compound & symmetry & case & functional & result \\
\hline
TaFeAs & Pnma & compare: mixture & DFT-PBEsol & volume calculated with the PBEsol functional 13.51 Å3/atom; E$_{form}$ at the PBEsol level -0.485 eV atom⁻¹; highest PBEsol on-site magnetic moment 0.00 μ_B \\
Ba$_2$SrV$_2$O$_8$ & No. 166 & compare: mixture & DFT-PBEsol & volume calculated with the PBEsol functional 15.03 Å3/atom; E$_{form}$ at the PBEsol level -2.929 eV atom⁻¹ \\